β-Si3N4(0001) with 6.0 NH2 and 6.0 NH per nm², surface N atom (bonded to 2 H and Si, and to B of the adsorbate; donating an H bond to N; level with the adsorbate-free surface's top heavy atom) beside intact adsorbed BH3, coverage 0.67 per nm² by PBEsol ΔSCF on r²SCAN+rVV10 geometries (remark: its lab check passed, but had no case like this) -> nitrogen 1s ionisation energy referred to the adsorbate-free surface's vacuum level after calibration against a single measured line 403.31 eV, N 1s binding energy shift relative to the substrate peak 2.76 eV